First-principles data

Task: estimate the PBEsol ΔSCF on r²SCAN geometries result for a H interstitial complexed with an O dopant on a F site (H_i–O_F) in fluorite CaF2 (charge 0, atom: Ca with 7 F at 2.32 to 2.43 Å, 1 H at 2.33 Å and 1 O at 2.40 Å, 2.3 Å from the defect) (remark: such values missed their lab check, which had only other elements).
Answer: Ca 2p core-level shift relative to the perfect crystal -0.22 eV